| Formula | Space group | System | Functional | Calculated smallest direct gap [eV] |
|---|---|---|---|---|
| tetragonal S4Sc2Sr | I422 | cell parameters taken from SrAl2S4 | RS-DDH | 2.825 |